Simulation summary

| compound | symmetry | system | functional | frequency ω at which the normalized cumulative κL reaches 50% [cm-1] | frequency ω at which the normalized cumulative κL reaches 90% [cm-1] |
|---|---|---|---|---|---|
| MgCoO2 | P21/m | at 300 K | r2SCAN+U | 92 | 299 |
| RbLaO2 | R-3m | at 300 K | DFT-r2SCAN | 78 | 161 |
| trigonal Sc2WO6 | P321 | 300 K | DFT-r2SCAN | 53 | 130 |
| PbCuAsO4 | P-1 | at 600 K | DFT-r2SCAN | 31 | 202 |
| K4SnTe2Se2 | Pnma | at 300 K | r2SCAN+rVV10 | 20 | 57 |
| D019 MoCo3 | P63/mmc | at 600 K | DFT-r2SCAN | 155 | 226 |
| trigonal Yb3P6O6N8 | P-3 | 600 K | DFT-r2SCAN | 383 | 736 |
| hexagonal Nb4AlC3 | P63/mmc | 300 K | DFT-r2SCAN | 178 | 230 |
| tetragonal BaCu2O2 | I41/amd | 300 K | DFT-r2SCAN | 46 | 155 |
| orthorhombic Sm3TaO7 | C2221 | 600 K | DFT-r2SCAN | 51 | 205 |
| trigonal Zr5Te6 | P-3m1 | 600 K | r2SCAN+rVV10 | 35 | 104 |
| orthorhombic Y3GaO6 | Cmc21 | 300 K | DFT-r2SCAN | 67 | 165 |
| trigonal BaRuSbO6 | P312 | 300 K | DFT-r2SCAN | 66 | 256 |
| La4CuO7 | C2/m | at 600 K | DFT-r2SCAN | 54 | 236 |
| triclinic GaSe2 | P-1 | 600 K | r2SCAN+rVV10 | 42 | 103 |
| tetragonal AgIn5Se4S4 | P-42m | 300 K | r2SCAN+rVV10 | 27 | 71 |
| tetragonal CaZnGe2N4 | I-4 | 300 K | DFT-r2SCAN | 65 | 182 |
| hexagonal Ho3CuGeS7 | P63 | 600 K | DFT-r2SCAN | 36 | 75 |
| chalcopyrite CuGaSe2 | - | 600 K | DFT-r2SCAN | 28 | 74 |
| YScCF2 | P3m1 | at 300 K | DFT-r2SCAN | 89 | 281 |
| monoclinic MnPtAsO6 | C2/c | 600 K | r2SCAN+U | 80 | 189 |
| Ho2S3 | Pnma | at 600 K | DFT-r2SCAN | 51 | 120 |
| Ca6SnO8 | Fm-3m | at 300 K | DFT-r2SCAN | 73 | 225 |
| Ca2YBiO6 | R3 | at 300 K | DFT-r2SCAN | 57 | 146 |